Calculated properties

## α-cristobalite SiO2(101) with 4.9 single silanols per nm², band of the O-H stretch of weakly hydrogen-bonded OH bonded to Si (the 2nd highest in wavenumber of 3 such; one mode per cell) at the reacting site after the step Hf-O-H* + TiCl4 → Hf-O-TiCl3* + HCl (earlier: HfCl4 binds at O-H and loses Cl as HCl, then H2O replaces the grafted group's Cl with OH, releasing HCl (three times)), 1.6 nm² cell
rev-vdW-DF2 results
remark: the product may have lower forms
average interatomic distance in the bonds that stretch: 0.978 Å